{"formula": "NiGeO3", "sg": "R-3", "xc": "HSE", "calculated smallest valence-to-conduction band separation at the same k-point [eV]": 4.87}
{"formula": "FeB4", "sg": "Immm, No. 71", "xc": "r²SCAN", "reflectivity for light of wavelength 450 nm [%]": 40, "reflectivity for light of wavelength 550 nm [%]": 34, "reflectivity for light of wavelength 633 nm [%]": 38, "reflectivity for light of wavelength 650 nm [%]": 38}
{"formula": "AuPt2Ca4", "sg": "R-3m, No. 166", "xc": "r²SCAN", "interband contribution to ε2 at 3 eV": 9.1, "interband contribution to ε2 at 5 eV": 4.9}
{"formula": "Ga2Y4O9", "sg": "Pbcn, No. 60", "xc": "r²SCAN shifted to the HSE06 gap", "refractive index in the long-wavelength limit": 1.93, "electronic contribution to the dielectric constant": 3.73, "index of refraction n for 589 nm light": 1.96, "birefringence in the long-wavelength limit": 0.035, "double refraction for 589 nm light": 0.036, "Abbe number": 45}
{"formula": "TiSc5P6", "sg": "C2/m, No. 12", "xc": "r²SCAN", "D(EF) [per eV per atom]": 0.20}
{"formula": "KSi2N3", "sg": "Cmc21, No. 36", "xc": "r²SCAN", "mean atoms-in-molecules (AIM) basin volume for K [Å^3]": 14.6, "mean atoms-in-molecules (AIM) basin volume for Si [Å^3]": 3.3, "mean atoms-in-molecules (AIM) basin volume for N [Å^3]": 15.3}
{"formula": "Cr4CuGeS8", "sg": "F-43m, No. 216", "xc": "r²SCAN + SOC", "Cu orbital moment for magnetization along the a axis [μB]": 0.007, "Cr orbital moment for magnetization along the a axis [μB]": -0.019}
{"formula": "Ga4Mg2Sr", "sg": "Immm, No. 71", "xc": "r²SCAN", "unscreened intraband plasma energy [eV]": 4.94, "minimum unscreened ħω_p over polarizations [eV]": 4.02, "lowest volume plasmon energy Ep [eV]": 12.47, "αs (opaque sample) [%]": 44, "luminous transmittance T_lum for a 10 nm thin film [%]": 23, "hyperbolic bandwidth [eV]": 0.00}
{"formula": "Sc3SbTe2", "sg": "C2/c", "xc": "r²SCAN+rVV10", "ωp [eV]": 3.76, "root-mean-square Fermi velocity [×10⁵ m/s]": 4.84, "resistivity–mean free path product (ρλ) [×10⁻¹⁶ Ω m²]": 18.0, "ωp,min [eV]": 3.20, "largest principal plasma frequency [eV]": 4.15, "product of resistivity and electron mean free path along the most favourable axis [×10⁻¹⁶ Ω m²]": 15.1}
{"formula": "Al3Au4CaSr2", "sg": "P-4m2, No. 115", "xc": "r²SCAN", "lightness (L*)": 85, "a* (CIELAB colour)": 1, "CIE b*": 5, "chroma C*": 5}
{"formula": "Rb2HCl", "sg": "R-3m", "xc": "r²SCAN+rVV10", "energy separation ΔE to the next valence band [eV]": 2.06}
{"formula": "KMnAlO4", "sg": "P2/m", "xc": "r²SCAN+U shifted to the HSE06 gap", "threshold energy for direct absorption of 1 per micrometer [eV]": 4.30, "calculated absorption threshold measured from the band-gap energy [eV]": 0.20, "threshold energy for direct absorption of 10 per micrometer [eV]": 4.37, "α_dir(589 nm) [per μm]": 0.00, "ideal solar cell efficiency for a 0.5 μm thick absorber with direct absorption only [%]": 0.0}
{"formula": "MgSc5", "sg": "Cm, No. 8", "xc": "r²SCAN", "smallest scandium–scandium separation d_min [Å]": 3.19, "shortest Sc–Mg distance [Å]": 3.22}
{"formula": "AuPtYLa", "sg": "Amm2, No. 38", "xc": "r²SCAN", "avg. Bader charge (La) [e]": 1.50, "avg. Bader charge (Y) [e]": 1.74, "avg. Bader charge (Pt) [e]": -1.75, "avg. Bader charge (Au) [e]": -1.49}
{"formula": "Cu2CaBa2Tl2O8", "sg": "I4/mmm, No. 139", "xc": "HSE", "calculated smallest valence-to-conduction band separation at the same k-point [eV]": 1.08}
{"formula": "lawsonite (CaAl2Si2O7(OH)2·H2O)", "sg": "Cmcm, No. 63", "xc": "r²SCAN", "EFG Vzz (Ca) [×10²¹ V/m²]": -1.41, "EFG asymmetry parameter η at the Ca site": 0.01, "Ca quadrupolar coupling magnitude [MHz]": 1.39, "Ca NQR frequency ν_NQR (highest line) [MHz]": 0.298, "EFG Vzz (Al) [×10²¹ V/m²]": 1.68, "EFG asymmetry parameter η at the Al site": 0.39}
{"formula": "AuPd2W", "sg": "P4/mmm, No. 123", "xc": "r²SCAN", "number of electrons in occupied 5d states per W atom": 4.8, "occupied W 5d band center relative to the Fermi level [eV]": -2.97, "number of electrons in occupied 4d states per Pd atom": 9.2, "occupied Pd 4d band center relative to the Fermi level [eV]": -3.39, "number of electrons in occupied 5d states per Au atom": 9.7, "occupied Au 5d band center relative to the Fermi level [eV]": -4.25}
{"formula": "LaRb3Cl6", "sg": "R-3, No. 148", "xc": "r²SCAN", "bandgap (r2SCAN, SOC not included) [eV]": 5.48}
{"formula": "UPbCa2S6", "sg": "R3, No. 146", "xc": "r²SCAN+rVV10 shifted to the HSE06 gap", "refractive index in the long-wavelength limit": 2.69, "electronic contribution to the dielectric constant": 7.23, "index of refraction n for 589 nm light": 3.35, "birefringence in the long-wavelength limit": 0.030, "double refraction for 589 nm light": 0.212, "threshold energy for direct absorption of 1 per micrometer [eV]": 1.86}
{"formula": "C18H16FeNO3Re", "sg": "P-1", "xc": "r²SCAN+rVV10", "shortest H–C distance [Å]": 1.08, "smallest carbon–carbon separation d_min [Å]": 1.21, "shortest N–C distance [Å]": 1.34, "shortest Re–O distance [Å]": 1.71, "shortest Fe–C distance [Å]": 2.02}
{"formula": "BaNiIrZn", "sg": "R3m", "xc": "r²SCAN", "EFG Vzz (Ba) [×10²¹ V/m²]": -18.9, "EFG asymmetry parameter η at the Ba site": 0.00, "Ba quadrupolar coupling magnitude [MHz]": 108, "Ba NQR frequency ν_NQR (highest line) [MHz]": 53.8, "EFG Vzz (Ni) [×10²¹ V/m²]": -5.60, "EFG asymmetry parameter η at the Ni site": 0.00}
{"formula": "Ir2Ta2Mg", "sg": "P4/mbm, No. 127", "xc": "r²SCAN", "unscreened intraband plasma energy [eV]": 3.46, "minimum unscreened ħω_p over polarizations [eV]": 3.28, "lowest volume plasmon energy Ep [eV]": 15.69, "αs (opaque sample) [%]": 45, "luminous transmittance T_lum for a 10 nm thin film [%]": 20, "hyperbolic bandwidth [eV]": 0.00}
{"formula": "In3Ir2Ba", "sg": "Cmcm, No. 63", "case": "Mössbauer hyperfine parameters of 193Ir", "xc": "r²SCAN", "isomer shift at Ir nuclei with respect to a metallic Ir absorber [mm/s]": -0.86}
{"formula": "SrY3", "sg": "P-6m2", "xc": "r²SCAN", "worst-axis resistivity scaling figure of merit ρ0 × λ [×10⁻¹⁶ Ω m²]": 69.5, "current spin polarisation P [%]": 21}
{"formula": "NiBi2TlO6", "sg": "R3, No. 146", "xc": "r²SCAN+U", "mean atoms-in-molecules (AIM) basin volume for Tl [Å^3]": 16.1, "mean atoms-in-molecules (AIM) basin volume for Bi [Å^3]": 17.4, "mean atoms-in-molecules (AIM) basin volume for Ni [Å^3]": 9.3, "mean atoms-in-molecules (AIM) basin volume for O [Å^3]": 13.1}
{"formula": "Ca3Ge3Si", "sg": "C2/m, No. 12", "xc": "r²SCAN", "formation enthalpy [eV/atom]": -0.56}
{"formula": "DyIrSi3", "sg": "I4mm", "case": "193Ir Mössbauer spectrum", "xc": "r²SCAN", "isomer shift at Ir nuclei with respect to a metallic Ir absorber [mm/s]": 0.81}
{"formula": "Li5InBr8", "sg": "F-43m", "xc": "HSE", "calculated energy band gap [eV]": 2.70}
{"formula": "LiMgInF6", "sg": "P42nm", "xc": "r²SCAN", "shortest Mg–F distance [Å]": 1.98, "shortest Li–F distance [Å]": 2.04, "shortest In–F distance [Å]": 2.07}
{"formula": "Au3Y3Sb4", "sg": "I-43d, No. 220", "xc": "r²SCAN", "incompressibility [GPa]": 86}
{"formula": "KAg3TiS4", "sg": "P-43m", "xc": "r²SCAN+rVV10", "electron effective mass [m_0]": 0.77}
{"formula": "NaAgN2O4", "sg": "Fdd2, No. 43", "xc": "r²SCAN", "C44 [GPa]": 10.3, "C55 [GPa]": 4.3, "C66 [GPa]": 12.5}